Computed values

[PBEsol on HSE06 geometries] monoclinic HfO2, Ca–S complex (CaHf–SO), charge +1, spin 1/2, on the O site with 3 Hf at a mean 2.08 Å, about C1 symmetry, nucleus: O with 1 S at 2.09 Å and 3 Hf at 2.15 to 2.20 Å, 2.09 Å from the atom with the most spin (remark: this charge is never the stable one): ¹⁷O hyperfine coupling (A_xx + A_yy + A_zz)/3 = -40.6 MHz, ¹⁷O dipolar hyperfine coupling T (A∥ = a_iso + 2T) = -33.1 MHz, oxygen-17 quadrupole coupling constant (QCC) = -3.96 MHz, net spin within the atom's Voronoi cell = 0.209 electrons